Cs2LiTiSb2 (Ibam) / r²SCAN+rVV10 / field gradient Vzz (Sb) 9.77 ×10²¹ V/m² / field gradient's asymmetry (Sb) 0.52 / quadrupole coupling size (Sb) 128 MHz / highest NQR line (Sb) 36.8 MHz
RbMnSbCl6 (P312, No. 149) / r²SCAN+U+rVV10 / field gradient Vzz (Rb) -1.71 ×10²¹ V/m² / field gradient's asymmetry (Rb) 0.00 / quadrupole coupling size (Rb) 5.52 MHz / highest NQR line (Rb) 2.76 MHz / field gradient Vzz (Mn) -0.155 ×10²¹ V/m² / field gradient's asymmetry (Mn) 0.00
CaAuZn2Si (I4mm, No. 107) / r2SCAN meta-GGA / field gradient Vzz (Ca) 2.10 ×10²¹ V/m² / field gradient's asymmetry (Ca) 0.00 / quadrupole coupling size (Ca) 2.08 MHz / highest NQR line (Ca) 0.445 MHz / field gradient Vzz (Zn) 2.46 ×10²¹ V/m² / field gradient's asymmetry (Zn) 0.21
CuMgScSe3 (P21/m, No. 11) / r2SCAN meta-GGA / field gradient Vzz (Cu) 1.54 ×10²¹ V/m² / field gradient's asymmetry (Cu) 0.12 / quadrupole coupling size (Cu) 8.19 MHz / highest NQR line (Cu) 4.10 MHz / field gradient Vzz (Mg) 0.63 ×10²¹ V/m² / field gradient's asymmetry (Mg) 0.80
Na2ZnGeSe4 (I-4, No. 82) / r²SCAN+rVV10 / field gradient Vzz (Zn) 3.64 ×10²¹ V/m² / field gradient's asymmetry (Zn) 0.00 / quadrupole coupling size (Zn) 10.7 MHz / highest NQR line (Zn) 3.22 MHz / field gradient Vzz (Ge) 2.75 ×10²¹ V/m² / field gradient's asymmetry (Ge) 0.00
ZrO2 (P42/nmc) / r2SCAN meta-GGA / field gradient Vzz (Zr) 5.98 ×10²¹ V/m² / field gradient's asymmetry (Zr) 0.00 / quadrupole coupling size (Zr) 25.4 MHz / highest NQR line (Zr) 7.63 MHz / field gradient Vzz (O) 0.86 ×10²¹ V/m² / field gradient's asymmetry (O) 0.05
Mg8NiIr2 (C2/m, No. 12) / r2SCAN meta-GGA / field gradient Vzz (Ni) 1.63 ×10²¹ V/m² / field gradient's asymmetry (Ni) 0.43 / quadrupole coupling size (Ni) 6.37 MHz / highest NQR line (Ni) 3.28 MHz
Ti4GaAl (P4/mmm) / r2SCAN meta-GGA / field gradient Vzz (Ga) -2.81 ×10²¹ V/m² / field gradient's asymmetry (Ga) 0.00 / quadrupole coupling size (Ga) 11.6 MHz / highest NQR line (Ga) 5.81 MHz / field gradient Vzz (Al) -0.78 ×10²¹ V/m² / field gradient's asymmetry (Al) 0.00
Cs3NaHg2H8 (P-3m1, No. 164) / r2SCAN meta-GGA / field gradient Vzz (Na) -0.044 ×10²¹ V/m² / field gradient's asymmetry (Na) 0.00 / quadrupole coupling size (Na) 0.110 MHz / highest NQR line (Na) 0.055 MHz
PdCu2Zn8 (Imm2) / r2SCAN meta-GGA / field gradient Vzz (Pd) -2.74 ×10²¹ V/m² / field gradient's asymmetry (Pd) 0.58 / quadrupole coupling size (Pd) 43.8 MHz / highest NQR line (Pd) 12.4 MHz / field gradient Vzz (Cu) 1.43 ×10²¹ V/m² / field gradient's asymmetry (Cu) 0.82
NiPt2Ag (R3m, No. 160) / r2SCAN meta-GGA / field gradient Vzz (Ni) -1.96 ×10²¹ V/m² / field gradient's asymmetry (Ni) 0.00 / quadrupole coupling size (Ni) 7.67 MHz / highest NQR line (Ni) 3.84 MHz / field gradient Vzz (Ag) -2.71 ×10²¹ V/m² / field gradient's asymmetry (Ag) 0.00
BaPd2SnP (P4/nmm, No. 129) / r2SCAN meta-GGA / field gradient Vzz (P) 0.68 ×10²¹ V/m² / field gradient's asymmetry (P) 0.00